{"compound": "ordered K0.2Na0.8I", "space_group": "Immm, orthorhombic", "system": "(100) surface plane, 9.2 Å thick film", "method": "PBEsol", "surface energy γ [J/m2]": 0.21}
{"compound": "FeMoV2", "space_group": "Fm-3m, cubic", "method": "PET-OMat-S (machine-learned potential)", "V/N [A^3/atom]": 13.1}
{"compound": "orthorhombic triiron boride", "method": "SCAN+rVV10", "DOS within ~0.4 eV of E_F [states/eV per atom]": 0.483, "degree of spin polarisation around E_F [%]": -41.92, "largest single-site spin moment (m_max) [μ_B]": 2.649}
{"compound": "Ti2PtPdGe2", "space_group": "Pm", "system": "neutral Ge vacancy (site 7 of 8), 48-atom cell", "method": "PBEsol", "remark": "doubtful", "cell spin magnetic moment [μ_B]": 0.200, "largest single-site spin moment (m_max) [μ_B]": 0.035}